Calculated properties

A Ga atom (bonded to 5 O; 3.28 Å from the defect) at an O vacancy holding one H (charge +1; as H on metal; the missing O was bonded to 3 In and 1 Ga; nearest metals Ga at 1.9 Å, In at 2.5 Å, In at 2.5 Å, In at 2.6 Å and Ga at 3.3 Å) in low-density non-crystalline InGaZnO₄ (mass density 5.53 g/cm³) was studied in r2SCAN (remark: such values missed their lab check; a learned potential made the glass), where its quadrupole coupling C_Q of ⁷¹Ga equals 11.8 MHz and its field-gradient asymmetry η equals 0.63.